Computed values

According to r2SCAN, Br on O's site in monoclinic HfO2 (P21/c) (charge -1, on the O site with 3 Hf at 2.04 to 2.14 Å, atom: Hf with 6 O at 2.12 to 2.32 Å and 1 Br at 2.49 Å, 2.5 Å from the defect) has a ground-state Bader charge of Hf of 2.15 e and a Δq_Bader(Hf) relative to the pristine bulk of -0.50 e.
At the r2SCAN level, Hf at the Si position (Hf_Si) in titanium monosilicide (No. 62) shows a Hf Bader charge of 0.36 e, an atomic magnetic moment of hafnium of 0.28 μB, a relaxation volume of 12.3 Å3, a shortest hafnium-silicon distance of 2.60 Å and a shortest hafnium-titanium distance of 2.61 Å.
At the r2SCAN level, vacancy-mediated migration of Hf in OsAl (No. 221) (Hf substituting for Os together with an Os vacancy as the initial state, whose lowest-energy solute-vacancy complex places Hf on an Al site) shows a Bader charge of Hf in the lowest-energy configuration of 1.59 e, a m_Hf, lowest-energy state of 0 μB, a relaxation volume in the lowest-energy state of 7.5 Å3, a shortest Hf-Os distance in the lowest-energy state of 2.63 Å and a shortest Hf-Al distance in the lowest-energy state of 2.79 Å.
According to r²SCAN on r²SCAN+rVV10 geometries, a Hf atom (in C6H17HfN2O; bonded to 2 N and O, and to 3 O of the surface) of the adsorbed product of the step O-Hf(NEtMe)3* + H2O → O-Hf(NEtMe)2(OH)* + HNEtMe (earlier: Hf(NEtMe)4 binds at O-H and loses NEtMe as HNEtMe) on hydroxylated hexagonal La2O3(0001), with 10.0 OH per nm² (coverage 0.83 per nm²) (remark: one of several forms of this termination; the surface is metastable, as it has a lower form; the product may have lower forms) has a ground-state Bader charge of Hf of 2.52 e.
According to r²SCAN on r²SCAN+rVV10 geometries, a Hf atom (in C11H24HfN3; bonded to 3 N and 5 C, and to O of the surface) of reacted HfCp(NMe2)3 (turned into C11H24HfN3 (with H from the slab, on O)) on dimerized Ge(100) (2×1) fully covered by OH/H pairs, one per dimer, with the OH groups in line along one side of the row (coverage = 0.78/nm2) (remark: other products may be lower) has a ground-state Bader charge of Hf of 2.38 e, a Q_Bader of Hf (final state, incl. core-hole charge) of 2.36 e and a number of electrons gained by the adsorbate on core-hole formation from Bader analysis, which overestimates the charge transfer of 0.26.